Calculated properties

Q: What does OFR2 give for V_Sr^{×} in SrCrNiP2 (I-4m2, #119) (supercell size: 25 atoms, reference: pure elements) (remark: doubtful: it includes the strain energy of another functional's geometry)?
A: The formation enthalpy is 2.32 eV.

Task: estimate the PBEsol result for V_La^{×} in La2Ir4CuAs3 (P-4m2, #115) (supercell size: 30 atoms, reference: pure elements).
Answer: formation enthalpy 4.84 eV

Q: What does TM give for V_Zn^{×} (site 3 of 6) in MgZn6Se7 (R3m, #160) (supercell size: 42 atoms, reference: pure elements) (remark: doubtful: it includes the strain energy of another functional's geometry)?
A: The formation enthalpy is 3.28 eV.

Task: estimate the HSE06 result for Sr_Zn^{×} in SrMg2Zn2 (I4/mmm, #139) (supercell size: 25 atoms, reference: pure elements) (remark: doubtful: it includes the strain energy of another functional's geometry).
Answer: formation enthalpy 2.16 eV